DFT results

HSE06 on r2SCAN geometries predicts that a Zn atom (bonded to 4 O; 3.67 Å from the defect) at interstitial H (charge -1; as H on metal; nearest metals Ga at 1.7 Å, Zn at 1.7 Å, Ga at 3.0 Å, In at 3.3 Å and Ga at 3.4 Å) in amorphous InGaZnO4 (remark: such values missed their lab check; a learned potential made the glass; the structure isn't a minimum in HSE06; usually not the lowest form at this charge) has a C_Q(⁶⁷Zn) of 31.5 MHz.